DFT results

Q: What does r²SCAN+U give for RaV2O5 (space group Pmmn)?
A: The energy above the ground-state hull is 48 meV atom⁻¹, the mass density is 5.61 g/cc and the heat of formation with spin-orbit effects included is -2.736 eV per atom.